compound; symmetry; system; theory; result
C20H14N2; P-1; at 1 GPa; HSE06+D3; "calculated smallest direct gap 2.951 eV; m_h* (harmonic average over directions) 2.704 m_0"
NaAuS₂; Cmcm; -; r2SCAN; E_f -0.57 eV per atom
PtNi₅Al₆; Cmmm; -; PBEsol; mean atomic volume 12.2 A^3/atom
Ag₂POF₅; Imm2; -; HSE06; calculated band gap 3.78 eV